Formula & Symmetry & System & Method & Remark & Result \\
\hline
In6P5As & C222 & +2.4% biaxial strain in the (001) plane, other dimensions held & GFN1-xTB (tight binding) & - & E_strain 12.79 meV/atom; direction-averaged in-plane stress σ_ip (positive for tension) 3.005 GPa \\
WMoAl10 & P312 & +0.75% uniaxial deformation along [1-100] & EAM (force field) & - & E_strain 0.190 meV/atom; uniaxial stress (+ tensile, − compressive) 0.463 GPa \\
wurtzite SiC & - & -1.2% uniaxial deformation along [1-100] & PBEsol & - & E_strain 2.255 meV/atom; uniaxial stress (+ tensile, − compressive) -5.777 GPa \\
FeCo2NiB2 & Cm & -2% (010) biaxial strain & PET-OMat-S (machine-learned potential) & - & E_strain 9.177 meV/atom; direction-averaged in-plane stress σ_ip (positive for tension) -8.544 GPa \\
WSeTe & P3m1 & -3.6% (0001) biaxial strain & rev-vdW-DF2 & - & E_strain 38.00 meV/atom; direction-averaged in-plane stress σ_ip (positive for tension) -7.775 GPa \\
CaCdGeP2 & P63mc & -1% uniaxial deformation along [11-20] & PBEsol & - & E_strain 0.313 meV/atom; uniaxial stress (+ tensile, − compressive) -0.531 GPa \\
hexagonal CdS & - & +2.4% (0001) biaxial strain & PET-MAD-S 1.6+D3(BJ) (machine-learned potential) & - & E_strain 7.785 meV/atom; direction-averaged in-plane stress σ_ip (positive for tension) 2.071 GPa \\
TiSn2S4Se2 & P-3m1 & -0.8% (0001) biaxial strain & PET-MAD-S 1.6+D3(BJ) (machine-learned potential) & - & E_strain 1.421 meV/atom; direction-averaged in-plane stress σ_ip (positive for tension) -1.270 GPa \\
Pt2TlS3 & P-3m1 & -0.75% biaxial strain in the (0001) plane & PBE & - & E_strain 0.929 meV/atom; direction-averaged in-plane stress σ_ip (positive for tension) -0.828 GPa \\
HfTiZr2O8 & I-42m & +3% (100) biaxial strain & PET-OMAD-S+D3(BJ) (machine-learned potential) & - & E_strain 20.96 meV/atom; direction-averaged in-plane stress σ_ip (positive for tension) 9.609 GPa \\
Ni2GeSi & P21/m & +2.4% uniaxial deformation along [100] & PBEsol & doubtful & E_strain 3.998 meV/atom \\
Ti5SiN8 & I-4 & -1% uniaxial deformation along [100] & PBE & - & E_strain 0.262 meV/atom; uniaxial stress (+ tensile, − compressive) -0.691 GPa \\